| Formula | Space group | System | Method | Electronic DOS in a window of about ±0.2 eV centered on the Fermi energy [states/eV per atom] |
|---|---|---|---|---|
| CoTi(100) surface | Pnma | 7.8 Å thick film | HSE | 0.511 |